Simulation summary

## vacancy-compensated Ba-doped Hf0.75Zr0.25O2 (monoclinic, P21/c) with 3.12% Ba on cation sites and 1.56% vacancies on O sites, cell and ions relaxed to zero stress, single Hf23Zr8BaO63 SQS cell
r2SCAN+rVV10 results
remark: not checked against measurements
shortest lattice parameter of the pseudocubic cell: 5.099 Å
length of the middle pseudocubic axis: 5.223 Å
length of the longest pseudocubic cell edge: 5.272 Å

## bixbyite indium oxide, Sr_In, S6 site of the In sublattice, net charge -1, 1x10^20 defects per cm^3, ignoring scattering by free electrons and holes
HSE06 (partly with r2SCAN force constants) + T-matrix and Boltzmann transport results
remark: the same calculation in r2SCAN missed its lab check on dopants that give free carriers
mean phonon-defect scattering rate τ⁻¹ at 0.5 THz from the mass perturbation V_M alone: 0.00082 ns⁻¹
mean phonon-defect scattering rate τ⁻¹ at 1 THz from the mass perturbation V_M alone: 0.013 ns⁻¹
mean phonon-defect scattering rate τ⁻¹ at 1.5 THz from the mass perturbation V_M alone: 0.069 ns⁻¹
mean phonon-defect scattering rate τ⁻¹ at 2 THz from the mass perturbation V_M alone: 0.25 ns⁻¹
mean phonon-defect scattering rate τ⁻¹ at 3 THz from the mass perturbation V_M alone: 3.3 ns⁻¹
mean phonon-defect scattering rate τ⁻¹ at 4 THz from the mass perturbation V_M alone: 7.0 ns⁻¹

## bilayer of H-MoSTe (S-Mo-Te from the bottom) on MoSe2 in AbA AcA stacking, stacking notation starts at the bottom, capitals mark anions, common in-plane lattice imposed on the layers
DFT-LDA results
remark: not checked against measurements
energy difference ΔE with respect to the AbA BaB stacking order: 74.12 meV per unit cell
interlayer spacing d (between the facing atomic planes): 3.632 Å
Δφ (electrostatic potential in vacuum, above minus below): 1355.6 mV

## H-passivated Si0.5Ge0.5(100)-2×1 (1 H/dimer atom) at an added O coverage of 1.6 atoms nm⁻², removal of one surface atom as SiH(g), in-plane supercell area: 1.23 nm2
rev-vdW-DF2//r2SCAN+rVV10 results
remark: not checked against measurements; a rebuilt layer, which a real surface needn't reach; an upper bound; one random arrangement of the alloy
lowest removal energy found among the sites, with any ligands supplied by the surface: 5.23 eV

## monoclinic hafnium oxide in P2_1/c, Ta_Hf, charge 0, spin 1/2, about C1 symmetry, nucleus: Hf with 7 O at 2.04 to 2.24 Å, 3.42 Å from the atom with the most spin
DD-PBE0 on HSE06 geometries results
remark: hardly checked against measurements for such a metal; the isotropic part lacks core polarization
Hf-177 isotropic HFCC: 23.6 MHz
¹⁷⁷Hf anisotropic hyperfine parameter b (A∥ = a + 2b): -0.45 MHz

## indium phosphide in F-43m, ordered S-for-P substitution (1 per 8 P sites), neutral In8P7S supercell, space group F-43m, (111)[11-2] shear, all other stress components relaxed
r²SCAN results
stored elastic energy under 1.4% shear deformation: 0.3 meV atom⁻¹
stored elastic energy under 3.5% shear deformation: 1.9 meV atom⁻¹
stored elastic energy under 7% shear deformation: 7.0 meV atom⁻¹
stored elastic energy under 10.5% shear deformation: 14.7 meV atom⁻¹
stored elastic energy under 14% shear deformation: 24.3 meV atom⁻¹
stored elastic energy under 17.5% shear deformation: 35.3 meV atom⁻¹

## hcp Ru(0001) / 3.1 O atoms per nm² / CsCl-type RuAl(110) junction, stacking listed from the bottom, 15:8 coincidence supercell, up to 2% strain, close-packed rows aligned
RPBE results
remark: the same calculation in r2SCAN missed its lab check; an idealized interface; the parted faces rebuild
work of separation at the weakest cut: 2.81 J/m2

## (0001) surface of β-Si3N4 bearing 6.0 NH2 and 6.0 NH per square nanometer, band of the rock of CH3 bonded to N (mixed with the antisymmetric Hf-N stretch of N bonded to two C and Hf; the 3rd highest in wavenumber of 3 such; 2 modes per cell) at the reacting site after the step N-H* + Hf(NMe2)4 → N-Hf(NMe2)3* + HNMe2, slab model with a cell area of 1.5 nm²
rev-vdW-DF2 results
remark: such values missed their lab check in r2SCAN+rVV10; the product may have lower forms
intensity-weighted ⟨ν̃_harm⟩: 504 1/cm

## aqueous cleavage of the Si-O bond of Si(OCH3)2(CH=CH2)-OCH3 by acid hydrolysis with H3O⁺, associative attack at 1 molar etchant, with 3 more water molecules included explicitly
DLPNO-CCSD(T)/CBS//B3LYP-D4 plus ωB97M-V/SMD solvation results
remark: this method missed its lab check; probably too high, as the hydronium must stay beside the bond
ΔG‡ at 25 °C (maximum rise in G from the reactants or any prior minimum): 80.9 kJ/mol
log10 of the per-bond transition state theory rate in s⁻¹ at 25 °C in 1 M etchant: -1.4

## gas-phase reaction H2O + cyclo[CH2SiH2CH2SiH2] → CH3SiH2CH2SiH2OH, second reactant: a molecular model of a carbosilane ring of two Si; surface modeled: a low-k organosilicate
ωB97X-D3(BJ) results
H–O distance in the product (broken bond): 2.65 Å
residual H···O Mayer bond order in the product after cleavage of that bond: 0.00
H–C internuclear separation for the product's new bond: 1.10 Å
Mayer bond order between the newly bonded H and C atoms in the product: 0.93
Si–O internuclear separation for the product's new bond: 1.66 Å
Mayer bond order between the newly bonded Si and O atoms in the product: 1.15

## NiAl(110) slab, initially bare, with O surface coverage of 8.7 atoms per square nanometre, reaction 1/2 O2(g) → O(surface), in-plane supercell area: 0.92 nm2
RPBE//r2SCAN+rVV10 results
remark: r2SCAN+rVV10 missed its lab check; a rebuilt layer, which a real surface needn't reach; r2SCAN+rVV10's magnetism here may be an artefact
average ΔE of reaction over the coverage range from zero to the present coverage: -3.19 eV
average reaction energy from 4.3 per nm² to this coverage: -3.41 eV

## indium zinc oxide (amorphous, 1 In per 3 Zn), Zn atom (neighbours O at 1.96, 1.99 and 2.05 Å; H at 1.65 Å; nearest metal Zn at 3.02 Å; 1.65 Å from the defect) at an O vacancy holding one H (charge 0; as H on metal; the missing O was bonded to 2 In and 2 Zn; nearest metals Zn at 2.0 Å, In at 2.1 Å, In at 2.4 Å, Zn at 3.0 Å and Zn at 3.1 Å)
HSE06 on r2SCAN geometries results
remark: not checked against measurements; a learned potential made the glass; the isotropic part lacks core polarization; this form is never the stable one in HSE06
⁶⁷Zn isotropic hyperfine parameter A_iso: 52.0 MHz
smallest-magnitude principal value of the ⁶⁷Zn hyperfine tensor: 48.4 MHz
⁶⁷Zn HFC tensor principal value of intermediate magnitude: 49.2 MHz
principal ⁶⁷Zn HFCC (largest in magnitude): 58.3 MHz